DFT results

compound  symmetry  case  theory  remark  result
layered hexagonal (held flat) GaN with Zn on 25% of the cation sites and Nb on 12.5% of the cation sites  -  stress-free, one quasi-random Ga30Zn12Nb6N48 cell  DFT-r2SCAN  not checked against measurements  unit-cell dimension a 3.357 Å; lattice parameter c 4.740 Å
InGaZnO4 (IGZO)  P2/m, #10  Ga on the Zn site neighboring Mg incorporated on the Zn sublattice, Ga and Zn ordered in rows, charge +1, atom: O with 3 Ga at 1.86 to 2.37 Å and 1 Mg at 1.99 Å, 1.9 Å from the defect  PBEsol ΔSCF on r²SCAN geometries  such values missed their lab check  O 1s core-level shift relative to the same site in the perfect crystal 0.59 eV; ΔE_B(O 1s) relative to the perfect-crystal O site average 0.68 eV
diamond cubic Si  Fd-3m  interstitial B, charge 0, spin 1/2, about Cs symmetry, nucleus: Si with 4 Si at 2.32 to 2.38 Å, 4.58 Å from the atom with the most spin  r²SCAN on HSE06 geometries  this charge is never the stable one; rough, as it's sensitive to the k-mesh; the isotropic part lacks core polarization  Fermi-contact hyperfine coupling a for silicon-29 -5.04 MHz; ²⁹Si dipolar hyperfine coupling T (A∥ = a_iso + 2T) -2.66 MHz
AlN(0001), with three F for every four top Al atoms  -  surface Al atom (bonded to 3 N, and to Cl of the adsorbate; 1.8 Å below the adsorbate-free surface's top heavy atom) beside reacted SiCl4 (split into Cl3Si (on F) and Cl (on Al)), coverage 1.00 per nm²  r²SCAN ΔSCF on r²SCAN+rVV10 geometries  its lab check passed, but had no case like this; the slab has an unscreened polarization field; the slab's own field lowers the top's lines by roughly 0.55 eV against the substrate's; other products may be lower  Al 2p3/2 core-level shift with respect to the substrate line 0.59 eV; initial-state contribution to the substrate-referenced aluminum 2p3/2 binding-energy shift 0.48 eV
Ir(111), with a quarter layer of O in fcc hollows (2×2), after adsorbing 15.7 Cl per nm²  -  reaction Cl(g) → Cl(surface), 1.02 nm² surface cell  r²SCAN+rVV10  this method missed its lab check; a rebuilt layer, which a real surface needn't reach  mean reaction energy between zero coverage and this coverage -2.27 eV
a-SiO2 with 1.4 free OH/nm²  -  reaction Si* + iPrOH(g) → Si(OiPr)* + H* (on O) at a top Si atom (originally bonded to 4 O), 1.45 nm² surface cell  RPBE//r²SCAN+rVV10  not checked against measurements; one patch of a glass that a learned potential made; the site is in a strained three-membered ring; the surface is metastable, as it has a lower form  ΔE_uptake of the ligand -0.71 eV
clean NiAl(110) surface  -  reaction Hf(NMe2)4 → C8H23HfN4* + H* (by C-H scission; Hf(NMe2)4 = tetrakis(dimethylamido)hafnium), 0.92 nm² supercell  r²SCAN+rVV10  crowded by its periodic images  Bader charge of the reacting Al atom at the transition state 1.90 e; Bader charge of the reacting C atom at the transition state 0.17 e; Bader charge of the reacting H atom at the transition state -0.22 e
CH3CCH(ads) → CH3CC(ads) + H(ads) on the Ru(0001) surface  -  -  r²SCAN+rVV10//rev-vdW-DF2  not checked against measurements  reaction energy with each species adsorbed separately -0.20 eV